compound & space group & theory & remark & energy of formation [eV/atom] & expt. \\
\hline
PbMgS$_{2}$ & R3m, rhombohedral & PET-MAD-S 1.6 (machine-learned potential) & - & -1.05 & - \\
TaMoS$_{4}$ & P$\bar{6}$m2, hexagonal & LAK & doubtful: it includes the strain energy of another functional's geometry & -1.03 & - \\
wurtzite ZnTe & P6$_{3}$mc, hexagonal & revPBE+D3(BJ) & - & -0.44 & ZnTe (F-43m): formation enthalpy = -119.3 kJ/mol (298 K) \\
Cu$_{3}$In$_{2}$AlO$_{6}$ & C2/m, monoclinic & PBE & doubtful: it includes the strain energy of another functional's geometry & -1.38 & - \\
In6P5As & Cm & optB88-vdW & - & -0.22 & - \\
Y3ScSi6N8O6 & Cm & PBE & doubtful: it includes the strain energy of another functional's geometry & -1.98 & - \\
Mn$_{2}$NiSi & I$\bar{4}$m2, tetragonal & PBE & doubtful: it includes the strain energy of another functional's geometry & -0.28 & - \\
defect chalcopyrite CdAl$_{2}$S$_{4}$ & I$\bar{4}$, tetragonal & PBE & - & -0.97 & - \\